DFT results

We ran WC on GeSi2 (P-3m1, no. 164) ((0001) plane strained biaxially by +0.5%) and found that its strain energy is 0.636 meV/atom and its direction-averaged in-plane stress σ_ip (positive for tension) is 0.999 GPa. When the gallium aluminum phosphide GaAlP2 (P-4m2, no. 115) (applied [100]–[001] shear of +4.5%) is calculated with MACE-MPA-0 (machine-learned potential), the strain energy is 7.431 meV/atom and the shear stress τ is 2.530 GPa. When beta-CSi ((110) plane strained biaxially by +1.5%) is calculated with DFT (r2SCAN), the strain energy is 8.311 meV/atom and the direction-averaged in-plane stress σ_ip (positive for tension) is 8.382 GPa. When Al2B2GaN5 (Cm, no. 8) (applied [001]–[010] shear of +1.8%) is calculated with r2SCAN+D3(BJ)-ATM, the strain energy is 1.536 meV/atom and the shear stress τ is 3.177 GPa. We ran DFT (LDA) on PbSeSnTe (Amm2, no. 38) ((010) in-plane biaxial strain of +2%, no out-of-plane cell relaxation) and found that its strain energy is 5.871 meV/atom and its direction-averaged in-plane stress σ_ip (positive for tension) is 1.577 GPa. We ran PET-MAD-S 1.6 (machine-learned potential) on the barium zinc oxide BaZnO2 (P3121, no. 152) (under uniaxial strain of -1% in the [1-100] direction) and found that its strain energy is 0.381 meV/atom and its σ (uniaxial, tension positive) is -0.737 GPa. When MgPbSn2Te4 (P2/m) (+1.5% biaxial strain in the (001) plane) is calculated with PET-MAD-S 1.6 (machine-learned potential), the strain energy is 2.574 meV/atom and the direction-averaged in-plane stress σ_ip (positive for tension) is 0.857 GPa. When CaF2 (Fm-3m) (-2.25% uniaxial strain along [111]) is calculated with DFT (r2SCAN), the strain energy is 2.376 meV/atom and the σ (uniaxial, tension positive) is -2.277 GPa. When SnZnS2 (R3m) (+0.75% biaxial strain in the (0001) plane) is calculated with rev-vdW-DF2, the strain energy is 0.896 meV/atom and the direction-averaged in-plane stress σ_ip (positive for tension) is 0.793 GPa. We ran SevenNet-l3i5 (machine-learned potential) on Ca2ZnNi2 intermetallic (Immm, no. 71) ((100) plane strained biaxially by +1.6%) and found that its strain energy is 2.389 meV/atom and its direction-averaged in-plane stress σ_ip (positive for tension) is 1.188 GPa. When In4GaP2Sb3 (R3m) (+2.4% biaxial strain in the (0001) plane, other dimensions held) is calculated with PET-OMat-S (machine-learned potential), the strain energy is 10.71 meV/atom and the direction-averaged in-plane stress σ_ip (positive for tension) is 2.195 GPa. When the strontium calcium oxide Sr2CaO3 (P-3m1, no. 164) ((0001) plane strained biaxially by +1%) is calculated with DFT-PBEsol, the strain energy is 1.727 meV/atom and the direction-averaged in-plane stress σ_ip (positive for tension) is 1.925 GPa. We ran hybrid DFT (HSE06) on Ni3SnN (Pm-3m) (-1.5% biaxial strain in the (111) plane) (remark: doubtful: the k-mesh, or the interpolation on it, may be too coarse) and found that its strain energy is -1.166 meV/atom and its direction-averaged in-plane stress σ_ip (positive for tension) is -0.694 GPa. We ran MACE-MPA-0 (machine-learned potential) on SrCaPt3Zn intermetallic (R3m, no. 160) (under uniaxial strain of -0.75% in the [1-100] direction) and found that its strain energy is 0.442 meV/atom and its σ (uniaxial, tension positive) is -0.963 GPa. We ran DFT (r2SCAN) on the magnesium oxide MgO2 (Pa-3, no. 205) ((001) in-plane biaxial strain of -4.5%, no out-of-plane cell relaxation) and found that its strain energy is 47.13 meV/atom and its direction-averaged in-plane stress σ_ip (positive for tension) is -19.84 GPa. We ran MACE-MPA-0 (machine-learned potential) on CaGe (Cmcm) (-1.5% biaxial strain in the (001) plane) and found that its strain energy is 3.937 meV/atom and its direction-averaged in-plane stress σ_ip (positive for tension) is -1.754 GPa. When Ta2TiCo9 intermetallic (P-3m1, no. 164) ((0001) plane strained biaxially by +1.5%) is calculated with EAM (force field), the strain energy is 6.119 meV/atom and the direction-averaged in-plane stress σ_ip (positive for tension) is 5.091 GPa. We ran PET-OMAD-S+D3(BJ) (machine-learned potential) on MgO3Si (C2/m, no. 12) ((001) plane strained biaxially by +2.4%) and found that its strain energy is 10.73 meV/atom and its direction-averaged in-plane stress σ_ip (positive for tension) is 6.835 GPa. When BaBi2CaI2O4 (Amm2, no. 38) ((001) in-plane biaxial strain of +3%, no out-of-plane cell relaxation) is calculated with DFT-PBEsol, the strain energy is 16.01 meV/atom and the direction-averaged in-plane stress σ_ip (positive for tension) is 3.508 GPa. When tetragonal rutile O2Sn (applied [100]–[001] shear of +3%) is calculated with rigid-ion Morse (force field), the strain energy is 4.214 meV/atom and the shear stress τ is 3.758 GPa. When Sr2PtH4 (I4/mmm) (+2% biaxial strain in the (001) plane) is calculated with vdW-DF3-opt1, the strain energy is 3.176 meV/atom and the direction-averaged in-plane stress σ_ip (positive for tension) is 1.880 GPa. When PtS (P42/mmc) (-1.5% uniaxial strain along [100], other dimensions held) is calculated with DFT-PBEsol, the strain energy is 3.207 meV/atom and the σ (uniaxial, tension positive) is -3.288 GPa. When CaMg2Bi2 (P-3m1) (-1.5% biaxial strain in the (0001) plane) is calculated with DFT (r2SCAN), the strain energy is 4.043 meV/atom and the direction-averaged in-plane stress σ_ip (positive for tension) is -1.461 GPa. When S (P3221, no. 154) (under uniaxial strain of -0.75% in the [0001] direction) is calculated with PET-OMat-S+D3(BJ) (machine-learned potential) (remark: doubtful: it relaxed to a cell whose proportions differ from the given one's by over 8%), the strain energy is 0.492 meV/atom and the σ (uniaxial, tension positive) is -0.905 GPa.